{"formula": "vacancy-compensated Ba-doped Pca2₁ ZrO2, Ba on 3.12% of cation sites and vacancies on 1.56% of O sites", "case": "-2% biaxial strain relative to the polar phase's (001) plane, lowest-energy orientation for this phase, one Zr31BaO63 SQS cell", "xc": "DFT (PBEsol)", "remark": "not checked against measurements", "shortest pseudocubic lattice parameter [Å]": 4.951, "second-longest pseudocubic lattice parameter [Å]": 5.170, "longest pseudocubic lattice constant [Å]": 5.295}
{"formula": "the reaction BCl3* → BCl2* + Cl* on Rh(211)", "xc": "harmonic transition-state theory on rev-vdW-DF2", "remark": "this method missed its lab check on barriers", "log10 of the rate constant of the forward reaction in s⁻¹ at 200 °C": 12.1, "log10 of the rate constant of the forward reaction in s⁻¹ at 300 °C": 12.3, "log10 of the rate constant of the forward reaction in s⁻¹ at 400 °C": 12.3, "log10 of the site-normalized backward rate constant in s⁻¹ at unit coverages, 300 °C": 3.7, "log10 of the reaction probability per incident gas molecule at 300 °C": 0.0}
{"formula": "Q³ α-cristobalite SiO2(101) surface (4.9 SiOH nm⁻²)", "case": "band of the antisymmetric C-H stretch of CH3 bonded to C (the higher in wavenumber of 2 such; 2 modes per cell) at the reacting site after the step O-H* + Hf(MeCp)2Me(OMe) → O-Hf(MeCp)2(OMe)* + CH4, cell area 1.6 nm²", "xc": "rev-vdW-DF2", "remark": "such values missed their lab check in r2SCAN+rVV10; the product may have lower forms", "intensity-weighted centroid of the harmonic frequencies [cm⁻¹]": 3051}
{"formula": "cubic NiSi2", "sg": "Fm-3m", "case": "suspended (111)-oriented film, 1.24 nm in thickness,, 12 atomic planes, both surfaces ending in Si 0.78 Å above the adjacent Ni plane as cut, ordered F overlayer adsorbed on the upper surface at 8 atoms nm⁻², current in the [10-1] direction at 300 K, from atomic-sphere projections", "xc": "r2SCAN meta-GGA", "relative contribution of atomic layer 6 from the top (silicon) to the ballistic conductance [%]": 2.9, "relative contribution of atomic layer 7 from the top (silicon) to the ballistic conductance [%]": 4.8, "relative contribution of atomic layer 8 from the top (nickel) to the ballistic conductance [%]": 13.0, "relative contribution of atomic layer 9 from the top (silicon) to the ballistic conductance [%]": 3.8, "relative contribution of atomic layer 10 from the top (silicon) to the ballistic conductance [%]": 3.6, "relative contribution of atomic layer 11 from the top (nickel) to the ballistic conductance [%]": 20.4}
{"formula": "glassy In2O3", "case": "In atom (neighbours O at 2.02, 2.10, 2.14 and 2.22 Å; H at 1.82 Å; nearest metal In at 3.23 Å; 1.82 Å from the defect) at interstitial H (charge -1; as H on metal; nearest metals In at 1.8 Å, In at 1.9 Å, In at 3.2 Å, In at 3.3 Å and In at 3.4 Å)", "xc": "r2SCAN ΔSCF", "remark": "not checked against measurements; a learned potential made the glass; usually not the lowest form at this charge; includes a lasting rearrangement of the glass; without the cell's charged background, about 0.2 eV higher per unit of positive charge", "In 3d core-level binding energy shift relative to the In average in the defect-free film [eV]": -0.12}
{"formula": "reaction of adsorbed Pt(CH3)2 with adsorbed H to give adsorbed Pt(CH3) and CH4 on silicon-terminated PtSi(011) (lattice constants b < a < c)", "xc": "harmonic transition-state theory on RPBE//rev-vdW-DF2", "remark": "a pose with a barely broken bond is lower; a much lower path may exist", "log₁₀(k1/s⁻¹), forward step, per site with θ = 1 for each adsorbed reactant, T = 200 °C": -1.1, "log₁₀(k1/s⁻¹), forward step, per site with θ = 1 for each adsorbed reactant, T = 300 °C": 1.4, "log₁₀(k1/s⁻¹), forward step, per site with θ = 1 for each adsorbed reactant, T = 400 °C": 3.1}
{"formula": "hcp Ru(0001) / melt-quenched Ta3SiN2 (thickness ≈ 10 Å) / hcp Ru(0001) trilayer", "case": "minimum-energy sample out of 3 small ones, bottom layer first, close-packed directions ∥", "xc": "DFT (PBEsol)", "remark": "the same calculation in r2SCAN missed its lab check; a learned potential made the glass", "minimum rigid work of separation over all cuts [J/m^2]": 4.94, "relaxed separation work at the cut weakest under rigid separation [J/m^2]": 4.56, "rigid work of separation between the lower Ru and the Ta3SiN2 [J/m^2]": 4.94, "rigid-cut work of separation, Ta3SiN2/upper Ru [J/m^2]": 5.36}
{"formula": "corundum (Al2O3)", "case": "silver at the aluminum position, in the q = -2 charge state", "xc": "r2SCAN meta-GGA", "remark": "such values missed their lab check", "O 1s ΔBE (initial state, defective minus perfect crystal, 3-atom average at 2.1 Å from the defect center) [eV]": -1.53, "O 1s ΔBE (initial state, defective minus perfect crystal, 3-atom average at 2.5 Å from the defect center) [eV]": -1.67, "O 1s ΔBE (initial state, defective minus perfect crystal, 3-atom average at 3.0 Å from the defect center) [eV]": -0.57, "initial-state chemical shift of the oxygen 1s binding energy for one atom 4.2 Å from the centre of the defect, referenced to the perfect lattice [eV]": -1.11}
{"formula": "gas-phase ion-pair formation e⁻ + ZnCl(OEt) → Zn(OEt)⁺ + Cl⁻ + e⁻", "xc": "CCSD(T)//ωB97X-D3(BJ)", "remark": "not checked against measurements", "thermodynamic energy threshold E_thr at 0 K [eV]": 9.12}
{"formula": "gas-phase ion-pair formation e⁻ + WO2(OiPr)2 → WO2(OiPr)⁻ + OiPr⁺ (rearranged) + e⁻", "xc": "r2SCAN-D4//ωB97X-D3(BJ)", "remark": "not checked against measurements", "thermodynamic energy threshold E_thr at 0 K [eV]": 8.59}
{"formula": "Al_4 supported on non-terminated Ge(100) with a p(2×2) buckled-dimer structure", "case": "lowest-energy geometry found, no chemical reaction with the support", "xc": "r2SCAN+rVV10", "remark": "this method missed its lab check; may include a change of the surface itself", "detachment energy of one atom to an isolated adatom [eV]": 0.15}
{"formula": "fluorinated monoclinic ZrO2(-111) surface at a F coverage of 18.0 nm⁻²", "case": "reaction Zr* + 4 F* + 2 H2(g) → Zr vacancy + ZrH2F2(g) + 2 HF(g) at a top Zr atom (originally bonded to already come out onto the surface, 6.4 Å from its site, and has 6 F), on a reconstructed surface, cell area 1.33 nm²", "xc": "r2SCAN+rVV10", "remark": "this method missed its lab check on which materials etch; the surface has many rebuilt forms, and lower ones may exist; the surface is metastable, as it has a lower form", "ΔE_rxn per atom removed (overall reaction) [eV]": 7.16}